DFT results

We ran rev-vdW-DF2//r2SCAN+rVV10 on gaseous AlFCl2 (remark: only r2SCAN+rVV10 has a lab check's verdict) and found that its E_dim per dimer (negative = bound) is -1.80 eV.
When gaseous InFBr2 is calculated with HSE06-D3(BJ)//r2SCAN+rVV10 (remark: only r2SCAN+rVV10 has a lab check's verdict), the E_dim per dimer (negative = bound) is -1.93 eV.